formula	space group	system	theory	remark	result
gaseous BiCl	-	name: bismuth monochloride	G0W0@ωB97X-D3(BJ)//ωB97X-D3(BJ)	not checked against measurements	IE of occupied level 7, numbered from the top with degenerate levels merged 24.4 eV
ordered In₀.₅Al₀.₅P	P-4m2	Ni-on-Al substitution	r2SCAN	-	minimum Ni–P interatomic distance in charge state 0 2.27 angstrom; nickel displacement from the lattice site in the 0 charge state 0.01 angstrom; minimum Ni–P interatomic distance in charge state -1 2.30 angstrom; nickel displacement from the lattice site in the -1 charge state 0.15 angstrom; minimum Ni–P interatomic distance in charge state -2 2.25 angstrom; nickel displacement from the lattice site in the -2 charge state 0.00 angstrom
pre-reaction complex of the gas-phase ligand exchange MoF₅ + SiH₂I₂ → MoF₄I + SiH₂FI	-	2S+1 = 2	ωB97X-D3(BJ)	-	distance between the Mo and F atoms whose bond is broken in the reaction 1.90 angstrom; Mayer bond index of the Mo-F bond that the reaction cleaves 0.79; distance between the Si and I atoms whose bond is broken in the reaction 2.46 angstrom; Mayer bond index of the Si-I bond that the reaction cleaves 0.97; d(Mo–I) for the bond formed by the reaction 2.91 angstrom; Mo–I Mayer BO (bond made in the reaction) 0.54
diamond-cubic germanium	Fd-3m	substitutional Li impurity, chemical potentials referenced to the elemental phases	rev-vdW-DF2 with HSE06 band edges	an unsure finite-size correction; not checked against measurements	defect formation energy at mid-gap 1.41 eV; equilibrium charge state for a mid-gap Fermi level -3 e
amorphous SiO2 of ordinary density, built by bond switching	-	one Cl2 molecule, at one cell's bottleneck, in a ring of 7 Si and 7 O atoms, centred 2.54 Å from the nearest atom of the undisturbed glass, closest contact Cl to O 2.61 Å	transition-state theory on r2SCAN+rVV10	not checked against measurements; the glass is a bond-switching model; may hold only below about 10^4 Pa; uncertain by an order of magnitude or more; a real film may be far more permeable	log10 of that cell's dilute-gas permeability in mol/(m s Pa) at 25 °C -38.8
Nb(CH₃)F₄···Ga(CH₃)₂F product complex formed by gas-phase ligand exchange between NbF₅ and Ga(CH₃)₃	-	spin singlet	ωB97X-D3(BJ)	-	d(Ga–F) for the bond formed by the reaction 1.97 angstrom; Ga–F Mayer BO (bond made in the reaction) 0.40
monoclinic hafnium(IV) oxide	P2₁/c	Ca-on-Hf substitution neighboring a N-on-O substitution, minimum-energy configuration at every charge state	r2SCAN	the supercell may bias an open shell's anisotropy; not checked against measurements	rate of change of formation energy with (001) in-plane biaxial tensile strain at charge 0 -164 meV/%; dE_f/dε (uniaxial stress ∥ [100], tensile ε > 0, q = 0) -59 meV/%
CH2CCHC adsorbed on Si-terminated HfSi(210) (axes b < c < a)	-	-	optB88-vdW//rev-vdW-DF2	the same calculation in rev-vdW-DF2 missed its lab check	ΔE_f [CH₄(g)/H₂(g) reference] 4.20 eV